Computed values

Formula & Symmetry & System & Method & Remark & Result \\
\hline
Me-amd adsorbed on Sc/Si-terminated ScSi(010) (axes c < a < b) & - & Me-amd: N,N'-dimethylacetamidinate & rev-vdW-DF2 & the program warned about an electronic state & shortest interfacial N–Sc bond, adsorbate N to surface Sc 2.17 Å; length of the longest C-N bond within the adsorbed species 1.46 Å; r(C–C) within the adsorbate 1.51 Å \\
third transition state in the aqueous oxidation of the Si-Si bond of SiH2(OH)-SiH2CH3 (a cluster model of carbon-doped silicon) by peracetic acid & - & 3 further explicit waters, etchant at 1 mol/L, multistep oxidation; at this point: 2 Si-O bonds form, Si-Si breaks and O-O breaks & B3LYP-D4/C-PCM & - & Si(central)–Si(leaving) bond length 2.453 Å; magnitude of the unstable-mode frequency 496 cm^-1; length of the forming Si–O bond 2.888 Å; angle between the incoming and leaving groups at the reaction center 100 degrees \\
gas-phase dissociative electron attachment e⁻ + ZrCp(OH)2 → ZrCp(OH)⁻ + OH & - & - & PBE0-D3(BJ)//ωB97X-D3(BJ) & not checked against measurements; a ground state's spin is unsure & thermodynamic threshold energy at 0 K 4.92 eV \\
the gas-phase dissociative electron attachment e⁻ + HfCl(NMe2) → HfCl + NMe2⁻ & - & - & r2SCAN-D4//ωB97X-D3(BJ) & not checked against measurements; the spin-orbit correction may lower a closed shell slightly too much & thermodynamic threshold energy at 0 K 3.67 eV \\
non-crystalline In–Ga–Zn oxide with [In]:[Ga]:[Zn] = 2:3:1 & - & Ga atom (bonded to 4 O; 3.55 Å from the defect) at an O vacancy (charge 0; the missing O was bonded to 1 In and 2 Ga; nearest metals Ga at 1.5 Å, Ga at 1.5 Å, In at 2.3 Å, Ga at 2.7 Å and Ga at 3.5 Å) & r2SCAN & not checked against measurements; a learned potential made the glass; with the core hole its sign may differ & initial-state ΔBE(Ga 1s) vs. the Ga mean in the defect-free film 0.14 eV; initial-state ΔBE(Ga 1s) vs. the same atom without the defect -0.15 eV \\
Ni⁺ + O + 2e⁻ channel of gas-phase NiO electron ionization & - & - & B2GP-PLYP-D3(BJ)//ωB97X-D3(BJ) & not checked against measurements; the double hybrid and the other functionals disagree; spin-contaminated & thermodynamic threshold energy at 0 K 10.32 eV \\
pair of neutral Mo and Te atoms in vacuum & - & spin-polarized (unrestricted), lowest state found & scalar-relativistic CCSD(T) & unlike r2SCAN's & net number of unpaired electrons at 1 Å 0.00; net number of unpaired electrons at 1.1 Å 0.00; net number of unpaired electrons at 1.5 Å 2; net number of unpaired electrons at 1.6 Å 2; net number of unpaired electrons at 1.8 Å 2; net number of unpaired electrons at 2 Å 2 \\
ZnO & P63mc, No. 186 & I_2 stacking fault on (0001) & PBEsol on r2SCAN geometries & - & potential energy offset for electrons across the fault, cation-face side minus anion-face side -0.145 eV \\